Computed values

Mo(110) (clean surface), reaction [O]* + Mo(CO)6 → [O]Mo(CO)5* + CO at a full inhibitor layer of butanoic acid (bound by nPrCOOH → C4H7O* + O* + ½ H2; 3.9 per nm²), less one molecule per cell,, 1.54 nm² cell / optB88-vdW//r2SCAN+rVV10 (remark: not checked against measurements; other bonds change too) / ΔE_r for forming the adsorbed products from the non-interacting reactants -1.21 eV / energy of the separated products relative to the separated reactants -0.44 eV
second intermediate in the aqueous cleavage of the Si-O bond of SiF3-OB(OH)2 (a cluster model of borosilicate glass) by HF2⁻, 3 further explicit waters, etchant at 1 mol/L, associative path; at this point: adduct / B3LYP-D4/C-PCM / internuclear distance of the scissile Si–O bond to the leaving group 1.723 Å
p(2×2)-O/Ir(111) (0.25 ML, fcc hollow), surface Ir atom (bonded to 9 Ir, and to C of the adsorbate; 1.2 Å below the adsorbate-free surface's top heavy atom) beside the adsorbed product of the step Pt(MeCp)Me3 → C9H15Pt* + H* (Pt(MeCp)Me3 dissociates at a C-H bond of the ring's methyl), coverage 0.98 per nm² / RPBE ΔSCF on r2SCAN+rVV10 geometries (remark: its lab check passed, but had no case like this; the product may have lower forms) / Ir 4f7/2 binding energy (referenced to the Fermi level, calibrated to one measured line) 60.36 eV / Ir 4f7/2 CLS relative to the substrate component -0.45 eV
Ru–OH bond cleavage in adsorbed Ru(OH), giving Ru* + OH*, on Ru(10-11) / harmonic transition-state theory on RPBE//rev-vdW-DF2 / log10 of the rate constant of the forward reaction in s⁻¹ at 200 °C 0.8 / log10 of the rate constant of the forward reaction in s⁻¹ at 300 °C 2.7 / log10 of the rate constant of the forward reaction in s⁻¹ at 400 °C 4.0 / log10 of the backward rate constant in site⁻¹ s⁻¹ at 300 °C and unit coverages 8.2
nickel monosilicide (NiSi) [Pnma], (001) face, outer planes as cut: Si/Si/Ni/Ni at depths of 0.0/0.9/1.5/2.2 Å, axes: 5.2 × 3.4 × 5.6 Å / rev-vdW-DF2 (remark: not checked against measurements) / workfunction 5.0 eV [measured: NiSi (Pnma): work function = 4.82 eV]
Ruddlesden-Popper Ca2HfO4, (001) film at 0% biaxial strain, space group Pbca / r2SCAN+rVV10 (remark: not checked against measurements) / E(strained) − E(stress-free) 9.0 meV per formula unit / mean of the two in-plane principal stresses (tension taken as positive) 0.0 GPa
low-density a-InGaZnO4 model with ρ = 5.53 g·cm⁻³, In atom (bonded to 5 O; to 6 O without the defect; 3.65 Å from the defect) at an O vacancy (charge 0; the missing O was bonded to 2 In and 2 Zn; nearest metals In at 1.6 Å, In at 1.9 Å, Zn at 2.4 Å, Zn at 3.1 Å and Ga at 3.6 Å) / LAK on r2SCAN geometries (remark: such values missed their lab check, which had only other elements; a learned potential made the glass) / QCC C_Q for In-115 -312 MHz
AlH2(N(CH3)2) on the Al-termination of Al3Ti(110) / r2SCAN+rVV10//rev-vdW-DF2 (remark: the same calculation in rev-vdW-DF2 missed its lab check; some starts fell apart, so it may be short-lived) / adsorption energy E_ads (negative = bound) -2.51 eV / reaction energy to form it from solid aluminum and gaseous CH4, NH3 and H2 0.24 eV
zircon-type hafnium(IV) silicate, hafnium–oxygen divacancy, charge -3, spin 1/2, about Cs symmetry, nucleus: O with 1 Si at 1.63 Å and 2 Hf at 2.19 to 2.28 Å, 1.63 Å from the atom with the most spin / HSE06 / smallest-magnitude principal value of the ¹⁷O hyperfine tensor -63.4 MHz / ¹⁷O principal hyperfine coupling constant (middle by magnitude) -65.3 MHz / ¹⁷O HFC principal value A_ii (greatest in magnitude) -109 MHz / core spin-polarisation contribution to A_iso(¹⁷O) 10.4 MHz
gas-phase reaction TiCl3(NEtMe) → TiHCl3 + MeN=CHMe / PBE0-D3(BJ) (remark: not checked against measurements) / ΔrH(298 K) 227.3 kJ mol⁻¹ / ΔS(298 K, 1 bar) for the reaction 167 J/(mol K)
the aqueous cleavage of the Ge-Si bond of Ge(SiH3)(OH)2-SiH3 (a cluster model of SiGe) by H3PO4, 3 further explicit waters, etchant at 1 mol/L, direct path with no adduct / PBE0-D3(BJ)/SMD//B3LYP-D4 (remark: this method missed its lab check; no saddle was found, so a constrained structure stands in for it) / TS1 Gibbs energy at 25 °C referenced to the separated reactants (germanium–oxygen bond formation, germanium–silicon bond cleavage and hydrogen transfer) 149.5 kJ mol⁻¹
amorphous oxide of Ga and Zn in the atomic ratio 5:1, O atom (neighbours Ga at 1.88 Å (which has 5 O), Ga at 1.89 Å (4 O), Ga at 1.90 Å (4 O); 3.65 Å from the defect) at an O vacancy holding one H (charge +1; as H on metal; the missing O was bonded to 2 Ga and 1 Zn; nearest metals Ga at 1.9 Å, Ga at 2.0 Å, Ga at 3.2 Å, Ga at 3.3 Å and Zn at 3.5 Å) / r2SCAN (remark: such values missed their lab check; a learned potential made the glass) / ¹⁷O quadrupole coupling C_Q (eQV_zz/h) 4.74 MHz / quadrupolar asymmetry 0.74
α-gallium mononitride, N on the Ga site, in its lowest form at each charge / HSE06 (remark: not checked against measurements) / (+/0) charge transition level above the VBM 1.84 eV / pressure dependence of the (+1/0) level above E_V, d(E_T − E_V)/dP 6 meV/GPa / pressure coefficient of the (+1/0) transition level relative to the conduction band, as depth below the CBM 32 meV/GPa
amorphous indium gallium zinc oxide (In:Ga:Zn = 2:3:1 in atomic ratio) with interstitial hydrogen, mean over O sites bonded to 4 In / r2SCAN (remark: a learned potential made the glass; not checked against measurements) / energy referenced to the average over O sites, charge +1 0.17 eV
clean (100) surface of silicon with p(2×2) ordering of buckled dimers, Sn atom (in Cl2Sn; bonded to 2 Cl, and to Si of the surface) of reacted SnCl4 (split into Cl2Sn (on Si) and 2 × Cl (on Si)), coverage 0.85 per nm² / r2SCAN on r2SCAN+rVV10 geometries (remark: other products may be lower; less sure, as electrons probably drifted into a level that the hole pulls down) / q_Bader(Sn) with the core hole (hole charge included) 0.89 e / increase in the adsorbate's Bader electron population with the core hole (an overestimate of the charge transfer) 0.79
isolated neutral Lu–Bi diatomic system, lowest electronic state found, classical scattering by the repulsive part of the potential, by centre-of-mass energy / scalar-relativistic MP2 (remark: not checked against measurements) / transport cross section at 100 eV 5.99 Å²
aqueous cleavage of the P-O bond of [PH(O)2-OCH2CH3]⁻ by OH⁻, 3 further explicit waters, etchant at 1 mol/L, associative path / ωB97M-V/SMD//B3LYP-D4 (remark: this method missed its lab check; the change with temperature is unreliable; continuum solvation is poor at so high a charge) / Gibbs free energy barrier at 80 °C (largest rise from the reactants or any preceding minimum) 127.7 kJ mol⁻¹ / decadic logarithm of the Eyring–Polanyi rate per bond in s⁻¹ at 80 °C with etchant at 1 mol dm⁻³ -6.0
gas-phase reaction SbH3 + HF → SbH2F + H2 / transition-state theory on r2SCAN-D4//PBE0-D3(BJ) (remark: not checked against measurements; the barrier from the reactants' complex may be much higher) / log10 of the reaction frequency per molecule (s⁻¹) in 100 Pa of co-reactant at 200 °C -9.9 / log10 of the reaction frequency per molecule (s⁻¹) in 100 Pa of co-reactant at 300 °C -7.5 / log10 of the reaction frequency per molecule (s⁻¹) in 100 Pa of co-reactant at 400 °C -5.7
β-Si3N4(0001) with 6.0 OH and 6.0 NH per nm², carrying the product of O-H* + Ru(tmm)(CO)3 → O-Ru(CO)3(tmm·H)*, H2 adsorbed, 1.50 nm² cell / transition-state theory on ωB97M-V//r2SCAN+rVV10 (remark: not checked against measurements; the slab has a lower form) / log10(k_des/s⁻¹) for molecular desorption at 150 °C 12.7 / log10(k_des/s⁻¹) for molecular desorption at 250 °C 12.7 / log10(k_des/s⁻¹) for molecular desorption at 350 °C 12.7 / log10(k_des/s⁻¹) for molecular desorption at 450 °C 12.7
LaMg2Cu9 [P63/mmc], r2SCAN structure / LAK / ρ₀λ product along a (constant mean free path approximation) 22.1 ×10⁻¹⁶ Ω m² / ρ₀λ product along c (constant mean free path approximation) 11.3 ×10⁻¹⁶ Ω m² / ρ_0λ from the directionally averaged conductivity in the constant-mean-free-path approximation 16.8 ×10⁻¹⁶ Ω m²
rock-salt magnesium monoxide, Zr on the Mg site, in its lowest form at each charge / DD-r2SCAN (remark: not checked against measurements) / one third of the trace of the isotropic elastic dipole tensor, Tr(P)/3, in the +2 charge state with the Fermi energy at the valence-band edge (positive if the defect expands the lattice) 11.6 eV
amorphous oxide of In and Ga in the atomic ratio 1:2, O atom (bonded to 3 In and 1 Ga; 3.31 Å from the defect) at an O vacancy (charge +2; the missing O was bonded to 2 In and 1 Ga; nearest metals Ga at 2.1 Å, In at 2.4 Å, In at 2.7 Å, Ga at 3.0 Å and Ga at 3.4 Å) / HSE06 on r2SCAN geometries (remark: such values missed their lab check; a learned potential made the glass) / ¹⁷O quadrupole coupling C_Q (eQV_zz/h) 3.23 MHz
ClF3 adsorbed on bare α-quartz SiO2(0001) with siloxane-bridge termination, coverage 0.70 per nm², intact / r2SCAN+rVV10 / smallest interatomic distance between non-bonded adsorbate Cl and surface O atoms 2.82 Å / maximum adsorption-induced Cl–F bond length change 0.013 Å
NbSi2 [P6422], (10-10) surface, outer planes as cut: Nb/Si2/Si/Nb2 at depths of 0.0/0.7/1.3/2.1 Å / r2SCAN+rVV10//rev-vdW-DF2 (remark: not checked against measurements) / surface formation energy (at mid-range chemical potentials) 2.8 J m⁻²